Computed values

Within GLLB-SC, a two-dimensional crystal of BiSbTe₃ (+1.5% equibiaxial in-plane strain) is found to have a calculated E_g^dir of 1.567 eV.
Within HSE06, Li₂H₂SbCl in #6 is found to have a calculated E_g^dir of 1.380 eV.
Within LDA, GaInS₂ in #160 ((0001) biaxial strain, ε = +1%) is found to have a calculated E_g^dir of 0.521 eV.
MgAl2TiO6 in R-3 was studied in HSEsol, where its calculated E_g^dir equals 5.104 eV.
Mg₃O₂S in #164 was studied in HSEsol, where its calculated E_g^dir equals 1.468 eV.
Within PBE, Al₂GaSbAs₂ in #119 (at a pressure of 4 GPa) is found to have a calculated E_g^dir of 1.098 eV.
Within GW (G₀W₀@PBE), tantalum nitride in #109 ((001) biaxial strain, ε = +2%) is found to have a calculated E_g^dir of 1.000 eV.
Ga₂AlP₃ in #119 ((001) biaxial strain, ε = +3%) was studied in GW (G₀W₀@PBE), where its calculated E_g^dir equals 1.974 eV.
Within PBE0, GeSiO₄ in #82 ((001) biaxial strain, ε = -3%) is found to have a calculated E_g^dir of 7.434 eV.
Within PBE+D3, BiSb₃SeTe₅ in #8 ((100) biaxial strain, ε = -3%) (remark: doubtful: the gap is so narrow that the bands may be crossed or inverted) is found to have a calculated E_g^dir of 0.097 eV.
Within HSE06, a two-dimensional crystal of BiSc₂SbSe₄Te₂ is found to have a calculated E_g^dir of 1.947 eV.
Ga₂CdS₂Se₂ in #5 was studied in PBE, where its calculated E_g^dir equals 1.750 eV.
AlScBN₃ in #156 (in the GaAlBN₃ lattice) was studied in PBE, where its calculated E_g^dir equals 2.832 eV.
SnZrPb₂O₆ in #107 was studied in PBEsol, where its calculated E_g^dir equals 2.573 eV.
Within PW91, Janus SnSSe in P3m1 (-0.5% biaxial strain in the (0001) plane) is found to have a calculated E_g^dir of 1.302 eV.
Within LDA, AlBiO₃ in #160 (biaxially strained by +2.4% in the (0001) plane, cell otherwise fixed) is found to have a calculated E_g^dir of 3.039 eV.